When ordered Mg0.9375Zn0.0625GeSb1.9375P0.0625 in No. 1 is calculated with HSEsol, the calculated band-gap energy is 0.89 eV.
We ran r²SCAN on ordered Na6MgIn4GeSe2.5S9.5 in No. 6 and found that its ρ_calc is 3.94 g cm⁻³, its E_hull (compound itself excluded from the hull) is 49 meV per atom and its cohesive energy (E_coh) is 3.39 eV/atom.
We ran PBE0 on Ba23Sr6NiO30 in P1 (remark: the magnetic order is undecided) and found that its largest local moment is 1.56 μB and its μ_0M_s is 0.02 T.
When LiRhAl2 in No. 166 is calculated with r²SCAN, the ρ_calc is 5.00 g cm⁻³, the E_hull (compound itself excluded from the hull) is 65 meV per atom, the cohesive energy (E_coh) is 4.23 eV/atom and the DOS(E_F) is 0.28 per eV per atom.
When Fe7Sn in No. 229 is calculated with r²SCAN, the mean atomic volume is 12.8 Å3/atom.
When InPaO4 in No. 88 is calculated with HSE, the calculated direct gap E_g^dir is 4.68 eV.
We ran HSE06+D3 on LiAlTe2 in No. 33 and found that its mean atomic volume is 28.1 Å3/atom.
When KYSiS4 in No. 4 is calculated with r²SCAN, the mean atomic volume is 24.8 Å3/atom.
When Ni2RuRe3O11F in No. 2 is calculated with r²SCAN, the formation energy from the elements is -1.55 eV/atom.
We ran r²SCAN on Si12B13O24N13 in No. 174 and found that its formation energy from the elements is -2.31 eV/atom.
When Ca2HfSiO6(11-1) in No. 14 is calculated with r²SCAN, the surface formation energy is 1.41 J/m2.
When LuBi3O6 in No. 121 is calculated with r²SCAN, the ρ_calc is 8.96 g cm⁻³, the E_hull (compound itself excluded from the hull) is 20 meV per atom and the cohesive energy (E_coh) is 4.73 eV/atom.
When Ti4Ta2C4As3 in No. 187 is calculated with r²SCAN, the mean atomic volume is 14.2 Å3/atom.
When Ti3Tc3Co in No. 63 is calculated with r²SCAN, the largest local moment is 1.21 μB, the μ_0M_s is 0.00 T, the magnitude of the spin polarisation P at the Fermi energy is 0.00 % and the ferromagnetic stabilization energy relative to the lowest competing magnetic order is -13 meV per magnetic atom.
We ran band alignment in G0W0 (on r²SCAN's bands) on CaCdP2S6(001) in No. 5 and found that its IP (G0W0) is 7.81 eV and its depth of the G0W0 conduction band minimum below the vacuum level at the most stable surface is 3.70 eV.
We ran r²SCAN on Li6PbCd2O6 in No. 148 and found that its ρ_calc is 5.84 g cm⁻³, its E_hull (compound itself excluded from the hull) is 71 meV per atom and its cohesive energy (E_coh) is 3.72 eV/atom.